We ran r2SCAN on the (101̄2) face of Gd-Au-Sn compound GdAuSn (P6₃mc, hexagonal) (terminated by half a layer of Au, with Sn beneath) and found that its average surface energy is 1.10 J m⁻² and its mean tensile surface stress averaged over in-plane directions is 0.8 N/m. When the (001) face of Sr-Mg-Pd-Sn compound SrMgPdSn₂ (P4/nmm, tetragonal) (terminated by half a layer of Sr, with Pd beneath and, on the other side, terminated by half a layer of Sr, with Sn beneath) is calculated with r2SCAN, the average surface energy is 0.98 J m⁻² and the mean tensile surface stress averaged over in-plane directions is 0.3 N/m. When the (011̄2) face of barium zirconium oxide Ba₄ZrO₆ (R3̄c, rhombohedral) (O-terminated, with Ba beneath and, on the other side, O-terminated, with 2 Ba beneath) is calculated with r2SCAN, the average surface energy is 0.92 J m⁻², the surface LUMO depth below the bulk conduction band minimum is 1.53 eV and the mean tensile surface stress averaged over in-plane directions is -0.2 N/m. We ran r2SCAN on tetragonal BaNi₂P₄(101) (Ba-terminated, with NiP beneath and, on the other side, NiP-terminated, with 2 P beneath) and found that its average surface energy is 0.97 J m⁻² and its mean tensile surface stress averaged over in-plane directions is 0.3 N/m. When the (001) surface of MgTi14O25 (C2/c) (ending in 5 O over Ti5O5 and, on the other side, ending in MgTi4O5 over 5 O) is calculated with r²SCAN+U, the average surface energy is 1.13 J m⁻², the offset of occupied surface levels above the VB edge is 0.16 eV and the mean tensile surface stress averaged over in-plane directions is 0.2 N/m. When the (104) face of iridium germanide Ir₄Ge₅ (P4̄c2, tetragonal) (Ge-terminated, with Ge and Ge beneath and, on the other side, terminated by 2 Ge, with Ge beneath) is calculated with r2SCAN, the average surface energy is 1.47 J m⁻² and the mean tensile surface stress averaged over in-plane directions is 1.0 N/m. When the (110) surface of Ag2Al2TeSe3 (C2) (ending in Ag over Se and, on the other side, ending in Se over Al) is calculated with r²SCAN+rVV10, the average surface energy is 0.53 J m⁻² and the mean tensile surface stress averaged over in-plane directions is -0.1 N/m. When the (100) surface of TmTl (Pm-3m) (ending in Tl over Tm and, on the other side, ending in Tm over Tl) is calculated with r2SCAN, the average surface energy is 1.15 J m⁻² and the mean tensile surface stress averaged over in-plane directions is 0.6 N/m. When the (101̄0) face of silver lead oxide Ag₅Pb₂O₆ (P3̄1m, trigonal) (Ag₃O₂-terminated, with Pb beneath and, on the other side, Pb-terminated, with 2 O beneath) is calculated with r2SCAN, the average surface energy is 0.53 J m⁻² and the mean tensile surface stress averaged over in-plane directions is 0.7 N/m. When the (01-2) surface of BaGa2SiS6 (P1) (ending in BaS3 (out of BaS6) over GaSi and, on the other side, ending in 3 S (out of BaS6) over Ga) is calculated with r2SCAN, the average surface energy is 0.70 J m⁻² and the mean tensile surface stress averaged over in-plane directions is 0.3 N/m. We ran r²SCAN+U on the (211) face of erbium copper iron oxide ErCu₃Fe₄O₁₂ (Im3̄, cubic) (terminated by ErFeO₂ (out of ErCuFe₂O₂), with O and O beneath and, on the other side, O-terminated, with CuFe (out of ErCuFe₂O₂) and O beneath) and found that its average surface energy is 1.40 J m⁻², its offset of occupied surface levels above the VB edge is 0.25 eV, its surface LUMO depth below the bulk conduction band minimum is 0.42 eV and its mean tensile surface stress averaged over in-plane directions is 0.7 N/m. We ran r2SCAN on the (0001) face of calcium magnesium platinum silicide CaMgPt₂Si₂ (P3̄m1, trigonal) (PtSi-terminated, with Mg beneath and, on the other side, Ca-terminated, with PtSi beneath) and found that its average surface energy is 1.19 J m⁻² and its mean tensile surface stress averaged over in-plane directions is 0.1 N/m. We ran r2SCAN on the (110) surface of La6Mg23Sb (Fm-3m) (ending in La2Mg11Sb over 2 Mg and, on the other side, ending in 2 Mg over 2 La) and found that its average surface energy is 0.90 J m⁻² and its mean tensile surface stress averaged over in-plane directions is 0.4 N/m. When the (10-10) surface of ScIr3B2 (P6/mmm) (ending in half a plane of B over 2 Ir and, on the other side, ending in half a plane of B over ScIr) is calculated with r2SCAN, the average surface energy is 2.06 J m⁻² and the mean tensile surface stress averaged over in-plane directions is 2.6 N/m. When the (001) face of strontium magnesium silicide Sr₁₁Mg₂Si₁₀ (C2/m, monoclinic) (terminated by half a layer of Sr, with Mg beneath and, on the other side, terminated by half a layer of Sr, with Sr and Si beneath) is calculated with r2SCAN, the average surface energy is 0.85 J m⁻² and the mean tensile surface stress averaged over in-plane directions is 0.3 N/m. When the (011̄) face of lanthanum copper oxide La₈Cu₃O₁₆ (P1, triclinic) (O-terminated, with La and O beneath and, on the other side, La-terminated, with O and O beneath) is calculated with r2SCAN, the average surface energy is 0.95 J m⁻² and the mean tensile surface stress averaged over in-plane directions is -0.2 N/m. When the (112̄0) face of Ni-Pt compound Ni₃Pt₄ (R3, rhombohedral) (Ni-terminated, with Pt, Ni and Pt beneath and, on the other side, Ni-terminated, with Pt and Pt beneath) is calculated with r2SCAN, the average surface energy is 1.93 J m⁻² and the mean tensile surface stress averaged over in-plane directions is 1.4 N/m. We ran r2SCAN on Cu₂ZnGeSe₂S₂(111) (Fmm2, orthorhombic) (terminated by half a layer of Zn, with S beneath and, on the other side, terminated by half a layer of Zn, with Se beneath) and found that its average surface energy is 0.55 J m⁻² and its mean tensile surface stress averaged over in-plane directions is -0.2 N/m. We ran r²SCAN+rVV10 on the (100) surface of Sr2Bi3 (Pnna) (ending in half a plane of Bi over 2 Sr and, on the other side, ending in half a plane of Bi over 2 Bi) and found that its average surface energy is 0.69 J m⁻² and its mean tensile surface stress averaged over in-plane directions is 0.5 N/m. We ran r²SCAN+rVV10 on Ag₂ZnSnTe₂S₂(001) (Fmm2, orthorhombic) (terminated by 2 Ag, with 2 S beneath and, on the other side, terminated by 2 Te, with Sn beneath) and found that its average surface energy is 0.51 J m⁻² and its mean tensile surface stress averaged over in-plane directions is 0.5 N/m. We ran r2SCAN on the (001) face of strontium rhodium boride Sr₂Rh₅B₄ (Fmmm, orthorhombic) (terminated by 2 Rh, with Sr beneath and, on the other side, Sr-terminated, with 2 B beneath) and found that its average surface energy is 2.08 J m⁻² and its mean tensile surface stress averaged over in-plane directions is 1.1 N/m. We ran r2SCAN on the (02-27) surface of Ba3In4O9 (R32) (ending in Ba2In2O4 (out of Ba3In4O7) over O and, on the other side, ending in BaIn2O3 (out of Ba3In4O7) over O) and found that its average surface energy is 0.90 J m⁻², its offset of occupied surface levels above the VB edge is 0.20 eV, its surface LUMO depth below the bulk conduction band minimum is 0.20 eV and its mean tensile surface stress averaged over in-plane directions is 0.9 N/m. When the (100) face of Mo-Cu-Ga compound Mo₂Cu₃Ga₈ (I4̄3d, cubic) (terminated by 4 Cu, with Mo₂Cu beneath and, on the other side, Mo₂Cu-terminated, with 4 Ga beneath) is calculated with r2SCAN, the average surface energy is 1.69 J m⁻² and the mean tensile surface stress averaged over in-plane directions is 0.5 N/m. When the (001) surface of Nd3Cu4Ge4 (Immm) (ending in half a plane of Nd over 2 Cu and, on the other side, ending in half a plane of Nd over NdGe2) is calculated with r2SCAN, the average surface energy is 1.38 J m⁻² and the mean tensile surface stress averaged over in-plane directions is 0.9 N/m. When the (112̄6) face of lithium niobium oxide Li₇NbO₆ (R3, rhombohedral) (O-terminated, with LiO beneath and, on the other side, terminated by 2 O, with Li₄NbO beneath) is calculated with r2SCAN, the average surface energy is 0.91 J m⁻², the offset of occupied surface levels above the VB edge is 0.26 eV and the mean tensile surface stress averaged over in-plane directions is 0.4 N/m. We ran r2SCAN on the (111) surface of NiIrCuGa (F-43m) (ending in Ga over Ir and, on the other side, ending in Ni over Cu) and found that its average surface energy is 2.13 J m⁻² and its mean tensile surface stress averaged over in-plane directions is 1.1 N/m. We ran r2SCAN on the (101) surface of stannite Cu2HgGeS4 (I-42m) (ending in half a plane of Hg over S) and found that its average surface energy is 0.45 J m⁻² and its mean tensile surface stress averaged over in-plane directions is -0.3 N/m. We ran r2SCAN on the (100) face of Zr-Hg compound ZrHg₃ (Pm3̄m, cubic) (ZrHg-terminated, with 2 Hg beneath and, on the other side, terminated by 2 Hg, with ZrHg beneath) and found that its average surface energy is 0.96 J m⁻² and its mean tensile surface stress averaged over in-plane directions is 1.2 N/m. When Rh₂GeSb(010) (Pmc2₁, orthorhombic) (Ge-terminated, with Rh beneath and, on the other side, Sb-terminated, with Rh beneath) is calculated with r2SCAN, the average surface energy is 1.45 J m⁻² and the mean tensile surface stress averaged over in-plane directions is -0.2 N/m. When the (110) surface of Ca5Ag3 (I4/mcm) (ending in 2 Ca over Ca2Ag2 and, on the other side, ending in Ag over Ca4Ag2) is calculated with r2SCAN, the average surface energy is 0.72 J m⁻² and the mean tensile surface stress averaged over in-plane directions is 0.2 N/m. We ran r2SCAN on La₄O₄Se₂S(010) (Amm2, orthorhombic) (terminated by S (out of La₄O₄Se₂S), with La₄O₄S (out of La₄O₄Se₂S) and La₄O₄Se₂S beneath and, on the other side, terminated by 2 Se (out of La₄O₄Se₂S), with La₄O₄Se₂ (out of La₄O₄Se₂S) and La₄O₄Se₂S beneath) and found that its average surface energy is 0.99 J m⁻², its offset of occupied surface levels above the VB edge is 0.43 eV and its mean tensile surface stress averaged over in-plane directions is 0.6 N/m. When the (331) face of cobalt nitride CoN (F4̄3m, cubic) (Co-terminated, with N beneath and, on the other side, N-terminated, with Co beneath) is calculated with r2SCAN, the average surface energy is 1.52 J m⁻² and the mean tensile surface stress averaged over in-plane directions is 1.6 N/m.